Relaxed structures from a DFT study of Rh on Ge's site in Ge4SeS3 (P-1)

They can include metastable forms and reference structures, such as a clean host or a free molecule. Learned potentials proposed many of the starting structures, and made any amorphous part.

A periodic cell (Ge31RhS24Se8, charge +1), relaxed in r2SCAN+rVV10 with forces of up to 0.18 eV/Å left:
64
Lattice="2.3529 -11.3034 -0.0003 -11.5463 -0.0593 -0.0006 -3.515 2.8268 -10.6645" pbc="T T T"
Ge -6.754 -7.453 -9.401
Ge -8.055 -1.794 -9.412
Ge -5.685 1.094 -9.363
Ge -2.161 -1.911 -9.269
Ge -11.393 0.942 -9.349
Ge -4.355 -4.634 -9.164
S -9.142 -7.916 -9.09
Ge -1.111 -7.114 -9.139
Ge -10.528 -4.667 -9.058
S -4.572 -2.211 -9.111
S -13.78 0.485 -9.081
S -8.079 0.644 -9.076
S -3.446 -7.769 -8.975
S -6.768 -5.031 -9.034
S -10.431 -2.222 -8.989
S -12.718 -4.977 -8.092
Se -7.5 -2.169 -6.954
S -10.894 0.595 -6.976
S -5.132 0.63 -7.042
Se -0.461 -7.906 -6.868
Se -6.304 -7.832 -6.904
S -9.607 -5.106 -6.914
Ge -5.002 -1.767 -6.767
Ge -9.488 -7.538 -6.73
S -4.006 -4.942 -6.716
Ge -7.264 -4.683 -6.67
Se -1.783 -2.07 -6.699
Ge -8.509 0.946 -6.697
Ge -2.747 0.896 -6.735
Ge -3.828 -7.366 -6.609
Ge -10.795 -1.785 -6.639
Rh -1.888 -4.368 -5.764
Ge -1.818 -6.625 -4.173
Ge -11.222 -4.062 -4.18
Ge -5.441 -3.896 -4.13
Ge -3.119 -0.961 -4.08
Ge -9.882 -9.54 -4.023
Ge -4.215 -9.462 -4.031
Ge -7.676 -6.817 -4.021
Ge -8.961 -1.074 -4.033
S -1.835 -9.012 -3.808
Se -10.912 -6.478 -3.773
S -8.914 -3.512 -3.824
S -3.007 -3.461 -3.834
Se -6.425 -0.701 -3.807
S -7.521 -9.2 -3.678
Se -5.193 -6.393 -3.737
Se -12.151 -0.748 -3.735
S -2.332 -6.255 -1.823
S -0.11 -3.517 -1.845
S 1.142 -9.147 -1.651
S -5.904 -3.501 -1.733
S -3.561 -0.593 -1.699
S -4.601 -9.172 -1.635
S -8.095 -6.345 -1.639
S -9.27 -0.719 -1.639
Ge -2.44 -3.891 -1.464
Ge -1.273 -9.465 -1.416
Ge -8.289 -3.924 -1.421
Ge -7.009 -9.584 -1.305
Ge -10.446 -6.8 -1.262
Ge -4.672 -6.759 -1.277
Ge -11.635 -1.155 -1.284
Ge -5.935 -1.075 -1.332

A periodic cell (Ge31RhS24Se8, charge -1), relaxed in r2SCAN+rVV10 with forces of up to 0.15 eV/Å left:
64
Lattice="2.3529 -11.3034 -0.0003 -11.5463 -0.0593 -0.0006 -3.515 2.8268 -10.6645" pbc="T T T"
Ge -6.87 -7.47 -9.447
Ge -8.011 -1.853 -9.399
Ge -11.433 0.93 -9.38
Ge -5.652 1.06 -9.355
Ge -2.161 -1.961 -9.27
Ge -1.178 -7.099 -9.172
Ge -4.504 -4.693 -9.238
S -9.23 -7.935 -9.096
S -6.957 -5.057 -9.103
Ge -10.607 -4.707 -9.056
S -4.583 -2.246 -9.106
S -13.791 0.452 -9.083
S -8.048 0.583 -9.077
S -3.492 -7.816 -9.015
S -10.404 -2.261 -9.013
S -1.272 -4.919 -8.086
Se -6.391 -7.899 -6.959
S -10.915 0.579 -7.002
S -5.115 0.6 -7.031
Se -0.528 -7.911 -6.907
S -9.678 -5.119 -6.914
S -4.286 -4.99 -6.904
Se -7.465 -2.229 -6.924
Ge -4.965 -1.806 -6.754
Ge -9.573 -7.537 -6.712
Ge -3.939 -7.315 -6.665
Ge -7.228 -4.766 -6.698
Se -1.755 -2.076 -6.721
Ge -10.777 -1.785 -6.656
Ge -8.534 0.911 -6.708
Ge -2.731 0.888 -6.717
Rh -1.933 -4.39 -5.733
Ge -11.285 -4.014 -4.647
Ge -1.755 -6.526 -4.224
Ge -3.053 -0.976 -4.068
Ge -9.93 -9.515 -3.994
Ge -4.207 -9.434 -4.03
Ge -7.724 -6.784 -3.969
Ge -5.49 -3.801 -4.025
Ge -8.788 -1.283 -3.992
S -1.85 -8.953 -3.83
Se -10.876 -6.453 -3.83
Se -5.228 -6.339 -3.781
S -2.98 -3.447 -3.827
Se -6.309 -0.647 -3.77
S -7.561 -9.192 -3.7
S -8.461 -3.6 -3.695
Se -12.107 -0.716 -3.721
S -2.309 -6.214 -1.862
S -0.017 -3.503 -1.898
S -3.476 -0.55 -1.684
S -4.634 -9.132 -1.645
S 1.103 -9.074 -1.625
S -8.056 -6.37 -1.59
S -5.684 -3.488 -1.623
S -9.211 -0.749 -1.635
Ge -2.299 -3.846 -1.461
Ge -1.285 -9.41 -1.433
Ge -8.127 -3.901 -1.397
Ge -7.04 -9.619 -1.35
Ge -10.462 -6.689 -1.327
Ge -4.673 -6.702 -1.334
Ge -11.579 -1.238 -1.275
Ge -5.812 -1.064 -1.299

A periodic cell (Ge31RhS24Se8, charge -1, atomic moments summing to 1.7 μB), relaxed in r2SCAN+rVV10 with forces of up to 0.10 eV/Å left:
64
Lattice="2.3529 -11.3034 -0.0003 -11.5463 -0.0593 -0.0006 -3.515 2.8268 -10.6645" pbc="T T T"
Ge -12.615 -7.409 -9.5
Ge -6.811 -7.439 -9.424
Ge -10.326 -4.671 -9.447
Ge -8.034 -1.796 -9.429
Ge -11.443 0.969 -9.375
Ge -5.681 1.068 -9.371
Ge -13.681 -1.949 -9.267
S -12.635 -5.072 -9.18
Ge -4.347 -4.703 -9.161
S -9.196 -7.901 -9.128
S -3.454 -7.822 -9.083
S -6.814 -5.03 -9.07
S -4.528 -2.26 -9.069
S -10.4 -2.233 -9.081
S -13.809 0.517 -9.078
S -8.073 0.631 -9.095
S -9.748 -5.072 -7.076
Se -0.563 -7.74 -7.004
Se -7.487 -2.18 -6.96
S -10.912 0.582 -7.026
S -5.135 0.629 -7.034
Se -6.322 -7.826 -6.942
Ge -9.607 -7.455 -6.774
S -3.926 -5.018 -6.821
Se -1.71 -2.189 -6.778
Ge -3.797 -7.366 -6.696
Ge -7.382 -4.715 -6.729
Ge -10.806 -1.836 -6.708
Ge -4.976 -1.775 -6.748
Ge -8.551 0.963 -6.728
Ge -2.758 1.019 -6.727
Rh -1.894 -4.409 -5.398
Ge -11.29 -4.106 -4.067
Ge -9.902 -9.55 -4.01
Ge -4.165 -9.446 -4.024
Ge -7.674 -6.786 -4.007
Ge -1.772 -6.548 -4.046
Ge -5.453 -3.851 -4.027
Ge -8.953 -1.121 -4.018
Ge -3.138 -0.979 -4.025
S -1.806 -9.021 -3.761
S -8.886 -3.521 -3.769
Se -12.155 -0.777 -3.752
Se -6.411 -0.696 -3.793
S -7.533 -9.182 -3.685
Se -5.169 -6.366 -3.747
S -3.087 -3.397 -3.655
Se -10.847 -6.509 -3.644
S -2.311 -6.234 -1.702
S -5.897 -3.488 -1.658
S -0.109 -3.523 -1.723
S -3.548 -0.584 -1.655
S -4.608 -9.168 -1.627
S 1.165 -9.222 -1.629
S -8.012 -6.323 -1.623
S -9.277 -0.7 -1.626
Ge -1.26 -9.454 -1.378
Ge -8.291 -3.905 -1.388
Ge -7.005 -9.577 -1.313
Ge -4.671 -6.743 -1.265
Ge -2.436 -3.875 -1.287
Ge -11.652 -1.148 -1.266
Ge -5.922 -1.054 -1.314
Ge -10.313 -6.893 -1.049

A periodic cell (Ge31RhS24Se8, charge -3), relaxed in r2SCAN+rVV10 with forces of up to 0.23 eV/Å left:
64
Lattice="2.3529 -11.3034 -0.0003 -11.5463 -0.0593 -0.0006 -3.515 2.8268 -10.6645" pbc="T T T"
Ge -12.497 -7.538 -9.556
Ge -4.399 -4.575 -9.5
Ge -6.735 -7.425 -9.366
Ge -8.109 -1.778 -9.406
S -3.298 -7.869 -9.325
Ge -10.409 -4.658 -9.344
Ge -2.281 -1.828 -9.269
Ge -11.433 0.984 -9.272
Ge -5.618 0.993 -9.326
S -12.776 -5.187 -9.241
S -9.124 -7.881 -9.078
S -10.505 -2.214 -9.052
S -4.698 -2.108 -9.119
S -8.055 0.649 -9.059
S -6.845 -5.032 -9.029
S -13.839 0.569 -9.033
Rh -2.913 -4.712 -7.657
Ge -3.453 -6.987 -7.08
S -9.94 -5.014 -7.067
Se -6.093 -7.757 -6.955
Se -0.509 -7.767 -7.003
S -10.891 0.596 -6.96
S -5.245 0.894 -7.011
Se -1.829 -2.31 -6.852
Se -7.591 -2.166 -6.883
Ge -9.593 -7.347 -6.751
Ge -7.329 -4.712 -6.697
Ge -10.891 -1.868 -6.672
Ge -5.028 -1.862 -6.716
Ge -8.442 1.03 -6.704
Ge -2.883 1.017 -6.698
S -4.763 -4.304 -6.362
Ge -9.918 -9.556 -4.034
Ge -4.15 -9.531 -3.985
Ge -1.894 -6.706 -4.01
Ge -5.219 -3.906 -3.987
Ge -8.821 -1.191 -3.981
Ge -3.069 -1.161 -4.024
Ge -7.7 -6.739 -3.923
Ge -11.039 -3.945 -3.939
Se -12.119 -0.789 -3.756
S -7.554 -9.167 -3.701
S -1.787 -9.113 -3.686
Se -10.928 -6.455 -3.673
Se -5.163 -6.432 -3.718
Se -6.342 -0.757 -3.687
S -8.678 -3.563 -3.568
S -2.873 -3.536 -3.59
S 1.169 -9.222 -1.665
S -4.637 -9.177 -1.606
S -2.328 -6.322 -1.628
S -0.003 -3.519 -1.575
S -9.258 -0.705 -1.606
S -3.489 -0.69 -1.619
S -7.996 -6.389 -1.523
S -5.774 -3.536 -1.353
Ge -7.023 -9.588 -1.33
Ge -1.227 -9.57 -1.296
Ge -4.698 -6.751 -1.238
Ge -8.133 -3.96 -1.154
Ge -2.402 -3.913 -1.244
Ge -11.618 -1.156 -1.245
Ge -5.84 -1.13 -1.158
Ge -10.368 -6.913 -1.062

A periodic cell (Ge31RhS24Se8, charge -2, atomic moments summing to 0.8 μB), relaxed in r2SCAN+rVV10 with forces of up to 0.19 eV/Å left:
64
Lattice="2.3529 -11.3034 -0.0003 -11.5463 -0.0593 -0.0006 -3.515 2.8268 -10.6645" pbc="T T T"
Ge -6.864 -7.452 -9.453
Ge -8.006 -1.846 -9.403
Ge -11.448 0.986 -9.401
Ge -13.703 -1.938 -9.303
Ge -5.632 1.06 -9.348
Ge -1.15 -7.099 -9.189
Ge -4.47 -4.682 -9.244
S -9.229 -7.895 -9.1
S -6.935 -5.044 -9.11
Ge -10.596 -4.691 -9.099
S -4.575 -2.234 -9.097
S -13.812 0.541 -9.102
S -8.034 0.594 -9.069
S -3.471 -7.82 -9.012
S -10.395 -2.245 -9.027
S -1.249 -4.908 -8.124
Se -6.383 -7.876 -6.957
S -10.913 0.639 -7.029
S -5.101 0.596 -7.015
Se -0.532 -7.885 -6.904
S -9.674 -5.095 -6.942
S -4.263 -4.98 -6.906
Se -7.465 -2.225 -6.922
Se -1.758 -1.994 -6.795
Ge -9.583 -7.502 -6.701
Ge -3.928 -7.31 -6.656
Ge -7.24 -4.758 -6.707
Ge -4.953 -1.808 -6.746
Ge -10.803 -1.74 -6.674
Ge -8.544 0.935 -6.704
Ge -2.704 0.891 -6.711
Rh -1.956 -4.369 -5.709
Ge -11.355 -3.993 -4.641
Ge -1.793 -6.484 -4.364
Ge -9.948 -9.509 -3.988
Ge -4.09 -9.496 -4.019
Ge -7.74 -6.78 -3.954
Ge -5.506 -3.812 -3.994
Ge -8.786 -1.319 -3.972
Ge -3.085 -0.983 -4.02
Se -10.891 -6.438 -3.855
S -1.766 -9.145 -3.763
Se -5.245 -6.348 -3.766
S -3.003 -3.44 -3.798
S -7.566 -9.194 -3.702
S -8.453 -3.629 -3.665
Se -12.123 -0.716 -3.745
Se -6.311 -0.709 -3.742
S -2.319 -6.248 -1.873
S -0.054 -3.512 -1.895
S -4.614 -9.159 -1.651
S 1.108 -9.08 -1.623
S -8.094 -6.381 -1.578
S -5.688 -3.527 -1.582
S -9.228 -0.749 -1.629
S -3.449 -0.645 -1.623
Ge -7.024 -9.612 -1.357
Ge -1.284 -9.483 -1.435
Ge -10.52 -6.691 -1.352
Ge -8.139 -3.921 -1.367
Ge -2.34 -3.888 -1.439
Ge -4.641 -6.726 -1.327
Ge -11.609 -1.241 -1.296
Ge -5.796 -1.11 -1.265

A periodic cell (Ge31RhS24Se8, atomic moments summing to 0.8 μB), relaxed in r2SCAN+rVV10 with forces of up to 0.18 eV/Å left:
64
Lattice="2.3529 -11.3034 -0.0003 -11.5463 -0.0593 -0.0006 -3.515 2.8268 -10.6645" pbc="T T T"
Ge -6.805 -7.454 -9.429
Ge -8.025 -1.819 -9.422
Ge -11.408 0.95 -9.362
Ge -5.656 1.07 -9.366
Ge -13.696 -1.958 -9.288
Ge -1.141 -7.101 -9.156
Ge -4.407 -4.678 -9.203
S -9.179 -7.915 -9.09
S -6.843 -5.041 -9.066
Ge -10.55 -4.674 -9.068
S -4.562 -2.24 -9.111
S -13.785 0.51 -9.095
S -8.056 0.619 -9.098
S -3.46 -7.806 -9.002
S -10.406 -2.23 -9.011
S -1.216 -4.887 -8.134
Se -7.477 -2.188 -6.96
S -10.878 0.591 -6.995
S -5.112 0.607 -7.044
Se -6.336 -7.862 -6.938
Se -0.494 -7.887 -6.885
S -9.644 -5.101 -6.911
S -4.121 -5.001 -6.812
Se -1.75 -2.029 -6.756
Ge -4.974 -1.791 -6.769
Ge -9.531 -7.527 -6.719
Ge -7.27 -4.712 -6.685
Ge -10.796 -1.785 -6.657
Ge -8.499 0.93 -6.721
Ge -2.726 0.9 -6.73
Ge -3.872 -7.363 -6.636
Rh -1.934 -4.365 -5.824
Ge -11.186 -4.044 -4.273
Ge -1.804 -6.612 -4.236
Ge -5.434 -3.883 -4.112
Ge -3.101 -0.97 -4.083
Ge -9.907 -9.529 -4.003
Ge -4.186 -9.466 -4.033
Ge -7.7 -6.798 -3.992
Ge -8.902 -1.124 -4.031
S -2.993 -3.467 -3.879
S -1.818 -9.04 -3.807
Se -10.889 -6.482 -3.782
Se -5.206 -6.39 -3.758
S -8.797 -3.53 -3.791
Se -6.382 -0.7 -3.801
S -7.542 -9.187 -3.686
Se -12.139 -0.738 -3.736
S -0.072 -3.519 -1.854
S -2.319 -6.256 -1.838
S -5.834 -3.513 -1.714
S -3.524 -0.61 -1.699
S -4.604 -9.171 -1.64
S 1.13 -9.131 -1.63
S -8.09 -6.344 -1.611
S -9.251 -0.723 -1.645
Ge -2.398 -3.897 -1.5
Ge -1.279 -9.47 -1.427
Ge -8.242 -3.909 -1.423
Ge -7.013 -9.59 -1.324
Ge -10.466 -6.772 -1.274
Ge -4.659 -6.748 -1.299
Ge -11.618 -1.182 -1.286
Ge -5.886 -1.089 -1.331

A periodic cell (Ge31RhS24Se8, charge +1), relaxed in r2SCAN+rVV10 with forces of up to 0.11 eV/Å left:
64
Lattice="2.3529 -11.3034 -0.0003 -11.5463 -0.0593 -0.0006 -3.515 2.8268 -10.6645" pbc="T T T"
Rh -1.305 -7.2 -10.21
Ge -10.348 -4.652 -9.452
Ge -5.684 1.079 -9.453
Ge -6.743 -7.443 -9.445
Ge -7.981 -1.825 -9.414
Ge -2.198 -1.849 -9.396
S -3.435 -7.804 -9.279
S -12.738 -5.029 -9.289
Ge -4.511 -4.617 -9.347
Ge -11.326 0.907 -9.339
S -13.748 0.497 -9.157
S -9.073 -7.949 -9.144
S -6.889 -5.034 -9.058
S -10.364 -2.252 -9.1
S -4.588 -2.201 -9.063
S -8.039 0.6 -9.101
Se -0.6 -7.752 -7.795
S -9.802 -5.064 -7.114
S -5.145 0.679 -7.115
Se -6.216 -7.856 -6.955
S -3.954 -5.035 -7.016
S -10.859 0.561 -6.972
Ge -9.792 -7.47 -6.926
Se -7.489 -2.192 -6.919
Se -1.698 -2.184 -6.915
Ge -2.784 1.187 -6.933
Ge -3.681 -7.435 -6.833
Ge -1.566 -4.754 -6.821
Ge -7.419 -4.739 -6.714
Ge -10.728 -1.856 -6.725
Ge -4.969 -1.725 -6.718
Ge -8.465 0.933 -6.726
Ge -5.321 -3.856 -3.961
Ge -8.845 -1.153 -3.984
Ge -4.25 -9.481 -3.858
Ge -7.73 -6.818 -3.88
Ge -1.999 -6.682 -3.87
Ge -11.134 -3.835 -3.862
Ge -3.05 -1.055 -3.921
Ge -9.885 -9.548 -3.807
Se -5.217 -6.393 -3.701
Se -6.355 -0.708 -3.697
S -1.874 -9.077 -3.556
Se -11.022 -6.378 -3.647
S -8.739 -3.539 -3.62
S -2.945 -3.455 -3.614
S -7.572 -9.199 -3.366
Se -12.117 -0.71 -3.446
S -5.792 -3.536 -1.593
S -3.522 -0.651 -1.579
S -8.101 -6.319 -1.548
S -2.381 -6.258 -1.516
S -9.174 -0.772 -1.536
S -4.778 -9.175 -1.441
S 1.106 -9.111 -1.443
S -0.048 -3.362 -1.441
Ge -8.174 -3.911 -1.263
Ge -1.348 -9.555 -1.183
Ge -4.773 -6.709 -1.183
Ge -2.463 -3.82 -1.233
Ge -5.864 -1.128 -1.21
Ge -10.473 -6.685 -1.122
Ge -7.094 -9.771 -1.048
Ge -11.469 -1.027 -0.991

A periodic cell (Ge31RhS24Se8, charge -1), relaxed in r2SCAN+rVV10 with forces of up to 0.23 eV/Å left:
64
Lattice="2.3529 -11.3034 -0.0003 -11.5463 -0.0593 -0.0006 -3.515 2.8268 -10.6645" pbc="T T T"
Rh -1.334 -7.141 -10.223
Ge -6.713 -7.47 -9.416
Ge -10.385 -4.579 -9.433
Ge -13.681 -1.939 -9.382
Ge -7.954 -1.825 -9.401
Ge -11.345 0.935 -9.354
Ge -5.709 1.078 -9.448
Ge -4.455 -4.659 -9.335
S -3.53 -7.873 -9.228
S -12.71 -4.807 -9.17
S -9.083 -7.922 -9.149
S -10.322 -2.194 -9.053
S -4.534 -2.244 -9.057
S -13.75 0.527 -9.15
S -8.044 0.593 -9.076
S -6.844 -5.057 -9.046
Se -0.642 -7.684 -7.81
S -9.757 -5.044 -7.107
S -5.114 0.633 -7.113
S -3.902 -5.075 -7.013
S -10.86 0.611 -6.967
Se -6.259 -7.85 -6.907
Ge -9.821 -7.451 -6.935
Se -7.446 -2.193 -6.91
Se -1.692 -2.08 -6.862
Ge -2.781 1.242 -6.931
Ge -3.683 -7.49 -6.829
Ge -1.509 -4.671 -6.787
Ge -7.386 -4.74 -6.704
Ge -10.729 -1.79 -6.665
Ge -4.92 -1.762 -6.715
Ge -8.474 0.948 -6.697
Ge -7.742 -6.853 -3.87
Ge -1.983 -6.742 -3.91
Ge -11.172 -3.914 -3.877
Ge -5.335 -3.851 -3.934
Ge -8.923 -1.092 -3.879
Ge -3.026 -1.057 -3.903
Ge -9.863 -9.614 -3.786
Ge -4.247 -9.477 -3.831
Se -11.001 -6.492 -3.752
Se -5.233 -6.386 -3.682
S -8.769 -3.516 -3.655
Se -6.378 -0.705 -3.731
S -1.839 -9.132 -3.611
S -2.96 -3.477 -3.631
Se -12.112 -0.758 -3.404
S -7.584 -9.199 -3.305
S -8.149 -6.285 -1.565
S -2.361 -6.332 -1.552
S -5.829 -3.513 -1.584
S -3.539 -0.653 -1.565
S -0.022 -3.616 -1.539
S -9.13 -0.788 -1.485
S -4.693 -9.176 -1.448
S 1.095 -9.111 -1.417
Ge -8.237 -3.866 -1.312
Ge -2.36 -3.892 -1.272
Ge -5.901 -1.096 -1.253
Ge -1.352 -9.556 -1.227
Ge -4.732 -6.784 -1.181
Ge 1.013 -6.597 -1.227
Ge -7.17 -9.799 -0.891
Ge -11.51 -0.945 -0.728

A periodic cell (Ge31RhS24Se8, charge -1, atomic moments summing to 1.6 μB), relaxed in r2SCAN+rVV10:
64
Lattice="2.3529 -11.3034 -0.0003 -11.5463 -0.0593 -0.0006 -3.515 2.8268 -10.6645" pbc="T T T"
Rh -1.324 -7.174 -10.269
Ge -6.721 -7.475 -9.409
Ge -10.38 -4.604 -9.439
Ge -13.703 -1.922 -9.389
Ge -7.998 -1.808 -9.421
Ge -5.724 1.107 -9.45
Ge -4.467 -4.656 -9.34
Ge -11.351 0.933 -9.339
S -3.538 -7.845 -9.214
S -12.725 -4.917 -9.214
S -9.077 -7.934 -9.113
S -6.855 -5.052 -9.059
S -10.368 -2.199 -9.074
S -4.556 -2.235 -9.068
S -13.754 0.507 -9.139
S -8.086 0.6 -9.085
Se -0.599 -7.758 -7.765
S -9.772 -5.051 -7.105
S -5.133 0.651 -7.116
S -3.92 -5.069 -7.019
S -10.88 0.592 -6.956
Se -6.276 -7.855 -6.905
Ge -9.81 -7.463 -6.875
Se -7.477 -2.193 -6.93
Se -1.707 -2.143 -6.883
Ge -2.775 1.185 -6.89
Ge -3.709 -7.487 -6.832
Ge -1.522 -4.731 -6.821
Ge -7.402 -4.735 -6.719
Ge -10.747 -1.815 -6.692
Ge -4.956 -1.738 -6.732
Ge -8.492 0.942 -6.704
Ge -4.215 -9.463 -3.865
Ge -7.72 -6.841 -3.883
Ge -1.965 -6.721 -3.931
Ge -11.17 -3.862 -3.865
Ge -5.33 -3.854 -3.947
Ge -8.905 -1.096 -3.916
Ge -3.039 -1.072 -3.916
Ge -9.876 -9.563 -3.843
S -1.807 -9.116 -3.663
Se -10.987 -6.429 -3.748
Se -5.205 -6.382 -3.698
Se -6.381 -0.699 -3.721
S -8.768 -3.504 -3.643
S -2.957 -3.48 -3.62
S -7.574 -9.193 -3.351
Se -12.117 -0.73 -3.439
S -8.128 -6.294 -1.563
S -2.323 -6.312 -1.561
S -5.819 -3.521 -1.589
S -3.542 -0.635 -1.58
S -4.625 -9.187 -1.494
S 1.077 -9.091 -1.484
S -0.03 -3.512 -1.5
S -9.174 -0.759 -1.501
Ge -1.362 -9.522 -1.267
Ge -8.215 -3.88 -1.299
Ge -2.382 -3.884 -1.252
Ge -4.693 -6.802 -1.2
Ge 1.033 -6.612 -1.222
Ge -5.89 -1.1 -1.241
Ge -7.155 -9.752 -0.917
Ge -11.494 -0.946 -0.875

A periodic cell (Ge31RhS24Se8, charge -3), relaxed in r2SCAN+rVV10 with forces of up to 0.16 eV/Å left:
64
Lattice="2.3529 -11.3034 -0.0003 -11.5463 -0.0593 -0.0006 -3.515 2.8268 -10.6645" pbc="T T T"
Rh -12.891 -7.165 -10.345
Ge -5.772 1.112 -9.452
Ge -6.695 -7.5 -9.377
Ge -10.402 -4.522 -9.396
Ge -13.651 -1.962 -9.359
Ge -8.054 -1.766 -9.418
Ge -4.442 -4.68 -9.347
Ge -11.369 0.968 -9.346
S -9.081 -7.904 -9.1
S -3.626 -7.858 -9.146
S -6.839 -5.067 -9.063
S -12.752 -4.777 -9.123
S -4.525 -2.259 -9.075
S -13.744 0.52 -9.134
S -10.413 -2.117 -9.016
S -8.148 0.621 -9.05
Se -0.634 -7.693 -7.83
S -9.762 -5.032 -7.066
S -5.117 0.637 -7.118
S -3.925 -5.071 -7.01
Se -6.329 -7.834 -6.862
Ge -9.852 -7.452 -6.869
Se -7.479 -2.178 -6.939
S -10.91 0.647 -6.929
Ge -2.763 1.234 -6.913
Ge -3.738 -7.497 -6.805
Ge -1.532 -4.682 -6.773
Se -1.74 -2.073 -6.827
Ge -7.395 -4.716 -6.719
Ge -4.952 -1.746 -6.741
Ge -8.53 0.959 -6.661
Ge -10.784 -1.741 -6.616
Ge -1.907 -6.762 -3.99
Ge -9.854 -9.577 -3.886
Ge -4.087 -9.486 -3.934
Ge -7.719 -6.851 -3.882
Ge -11.163 -3.896 -3.893
Ge -5.317 -3.878 -3.907
Ge -3.029 -1.06 -3.898
S -1.663 -9.154 -3.786
Se -10.936 -6.478 -3.837
Ge -8.977 -1.009 -3.785
Se -6.391 -0.73 -3.761
Se -5.188 -6.41 -3.701
S -8.776 -3.454 -3.653
S -2.951 -3.485 -3.62
Se -12.121 -0.747 -3.457
S -7.575 -9.168 -3.362
S -4.347 -9.245 -1.617
S -2.278 -6.36 -1.609
S -8.162 -6.257 -1.57
S 0.02 -3.717 -1.584
S -5.847 -3.498 -1.574
S -3.567 -0.613 -1.569
S 1.084 -9.078 -1.522
S -9.184 -0.712 -1.427
Ge -1.386 -9.481 -1.348
Ge 0.993 -6.583 -1.295
Ge -2.289 -3.948 -1.28
Ge -8.264 -3.839 -1.319
Ge -5.931 -1.048 -1.278
Ge -4.609 -6.939 -1.239
Ge -7.262 -9.646 -0.743
Ge -11.574 -0.819 -0.709

A periodic cell (Ge31RhS24Se8, charge -3, atomic moments summing to 1.4 μB), relaxed in r2SCAN+rVV10:
64
Lattice="2.3529 -11.3034 -0.0003 -11.5463 -0.0593 -0.0006 -3.515 2.8268 -10.6645" pbc="T T T"
Ge -14.806 2.45 -10.61
Rh -11.272 -7.031 -9.587
Ge -2.306 -1.81 -9.583
Ge -5.783 1.149 -9.543
Ge -6.799 -7.492 -9.412
Ge -4.477 -4.697 -9.387
Ge -8.156 -1.728 -9.436
Ge -10.268 -4.6 -9.338
Ge -11.366 0.912 -9.309
S -3.596 -7.855 -9.177
S -12.63 -5.02 -9.232
S -6.861 -5.069 -9.073
S -4.655 -2.264 -9.139
S -13.806 0.569 -9.098
S -8.211 0.644 -9.055
S -10.46 -2.104 -9.003
S -9.2 -7.956 -8.922
Se -0.559 -7.749 -7.196
S -3.915 -5.094 -7.056
S -5.168 0.641 -7.15
S -9.711 -5.015 -6.956
Se -7.537 -2.156 -6.968
Se -1.838 -2.148 -7.032
Se -6.377 -7.819 -6.905
Ge -3.791 -7.528 -6.861
Ge -1.528 -4.688 -6.886
S -11.019 0.65 -6.938
Ge -5.023 -1.735 -6.772
Ge -7.356 -4.667 -6.702
Ge -8.624 0.969 -6.664
Ge -2.828 1.067 -6.738
Ge -10.941 -1.746 -6.55
Ge -9.683 -7.421 -6.521
Ge -9.955 -9.65 -4.085
Ge -4.217 -9.527 -3.96
Ge -7.723 -6.821 -3.996
Ge -1.935 -6.78 -4.004
Ge -5.297 -3.888 -3.988
Ge -3.034 -1.143 -4.048
Ge -8.994 -1.114 -3.893
Se -10.965 -6.476 -3.772
Ge -11.201 -3.916 -3.827
Se -12.137 -0.81 -3.78
Se -6.423 -0.739 -3.784
S -7.601 -9.192 -3.728
S -1.832 -9.187 -3.733
Se -5.19 -6.414 -3.75
S -2.943 -3.541 -3.684
S -8.8 -3.519 -3.645
S 1.139 -9.245 -1.688
S -3.521 -0.696 -1.659
S -4.607 -9.198 -1.55
S -8.086 -6.376 -1.61
S -2.317 -6.383 -1.632
S -5.828 -3.535 -1.628
S -0.036 -3.599 -1.524
S -9.253 -0.688 -1.545
Ge -1.233 -9.598 -1.354
Ge -10.448 -6.894 -1.26
Ge -8.223 -3.947 -1.322
Ge -2.326 -3.929 -1.286
Ge -5.896 -1.098 -1.298
Ge -7.001 -9.677 -1.236
Ge -4.668 -6.78 -1.25

A periodic cell (Ge31RhS24Se8, charge -2, atomic moments summing to 0.8 μB), relaxed in r2SCAN+rVV10 with forces of up to 0.16 eV/Å left:
64
Lattice="2.3529 -11.3034 -0.0003 -11.5463 -0.0593 -0.0006 -3.515 2.8268 -10.6645" pbc="T T T"
Rh -1.35 -7.12 -10.285
Ge -5.76 1.108 -9.453
Ge -6.705 -7.483 -9.4
Ge -10.392 -4.551 -9.44
Ge -13.673 -1.936 -9.378
Ge -8 -1.796 -9.426
Ge -11.365 0.953 -9.357
Ge -4.445 -4.665 -9.343
S -3.606 -7.857 -9.185
S -12.732 -4.792 -9.16
S -9.088 -7.914 -9.127
S -6.836 -5.058 -9.062
S -10.364 -2.161 -9.05
S -4.532 -2.245 -9.074
S -13.758 0.535 -9.145
S -8.108 0.604 -9.068
Se -0.643 -7.691 -7.82
S -9.762 -5.031 -7.109
S -5.126 0.641 -7.121
S -3.915 -5.068 -7.014
S -10.893 0.63 -6.954
Se -6.308 -7.835 -6.882
Ge -9.841 -7.444 -6.906
Se -7.47 -2.177 -6.932
Se -1.718 -2.079 -6.854
Ge -2.783 1.238 -6.92
Ge -3.724 -7.493 -6.818
Ge -1.52 -4.677 -6.791
Ge -7.394 -4.718 -6.723
Ge -10.759 -1.767 -6.658
Ge -4.945 -1.745 -6.737
Ge -8.512 0.96 -6.683
Ge -1.932 -6.744 -3.959
Ge -4.163 -9.464 -3.879
Ge -7.715 -6.852 -3.869
Ge -11.164 -3.894 -3.888
Ge -5.324 -3.857 -3.921
Ge -3.03 -1.054 -3.901
Ge -9.85 -9.585 -3.84
Se -10.954 -6.474 -3.802
Ge -8.954 -1.043 -3.833
S -1.739 -9.137 -3.714
Se -5.199 -6.387 -3.698
S -8.77 -3.477 -3.658
Se -6.391 -0.706 -3.749
S -2.953 -3.475 -3.629
Se -12.122 -0.739 -3.415
S -7.575 -9.179 -3.311
S -8.148 -6.262 -1.567
S -2.288 -6.334 -1.591
S 0.002 -3.642 -1.566
S -5.839 -3.495 -1.581
S -3.563 -0.62 -1.573
S -4.495 -9.201 -1.54
S 1.076 -9.082 -1.479
S -9.163 -0.753 -1.454
Ge -1.383 -9.501 -1.303
Ge 1.008 -6.58 -1.27
Ge -2.316 -3.912 -1.28
Ge -8.248 -3.845 -1.318
Ge -5.924 -1.064 -1.27
Ge -4.634 -6.865 -1.223
Ge -7.243 -9.741 -0.785
Ge -11.543 -0.859 -0.717
